{"compound": "Pn-3m Ag₂O (100) with a Fm-3m TbTe (100) overlayer", "method": "r2SCAN+rVV10 with HSE06 band edges", "remark": "this method failed a lab check: a barrier's change between two metals on one substrate; 4f levels left out", "electron barrier [eV]": -0.06, "hole barrier [eV]": 1.09}
{"compound": "Cmc2₁ WP₂ (010)/P4/mbm Nb₃Si₂ (100) junction", "method": "r2SCAN+rVV10", "work of separation [J/m²]": 3.08, "shortest distance across [Å]": 2.26, "contact potential [eV]": 1.67}
{"compound": "Mo0.5W0.5S2 on MoS2", "method": "HSE06 with r2SCAN's spin-orbit shift", "calculated lower sheet's gap [eV]": 2.074, "calculated upper sheet's gap [eV]": 2.051}
{"compound": "LaSe on Si(111)", "method": "r2SCAN with HSE06 band edges", "remark": "this method failed its lab check", "electron barrier [eV]": 0.80, "hole barrier [eV]": 0.32}